{"formula": "Nb2V5Cu3", "sg": "P-3m1", "xc": "r2SCAN meta-GGA", "E_f [eV atom⁻¹]": 0.03}
{"formula": "calcium nickel scandium oxide CaNiScO4", "sg": "#14", "xc": "r²SCAN+U", "volume [Å³ per atom]": 10.9}
{"formula": "Mn2Li2GeO5", "sg": "#62", "xc": "r2SCAN meta-GGA", "E_f [eV atom⁻¹]": -1.98}
{"formula": "Nb-V-In-Sn compound Nb2V4InSn", "sg": "#59", "case": "(0 1 0) slab", "xc": "r2SCAN meta-GGA", "work function φ [eV]": 3.96}
{"formula": "Zr-Mn-Bi compound Zr4MnBi2", "sg": "#140", "xc": "r2SCAN meta-GGA", "modulus of elasticity in shear [GPa]": 48, "Young's modulus [GPa]": 118}
{"formula": "sodium ruthenium oxide Na2RuO4", "sg": "#70", "xc": "r2SCAN meta-GGA", "modulus of elasticity in shear [GPa]": 16, "Young's modulus [GPa]": 43}
{"formula": "ZrCo3Rh4", "sg": "P4/mmm", "xc": "r2SCAN meta-GGA", "volume [Å³ per atom]": 13.9}
{"formula": "Hf-Ta-W compound HfTa2W4", "sg": "#139", "xc": "r2SCAN meta-GGA", "E_f [eV atom⁻¹]": -0.01}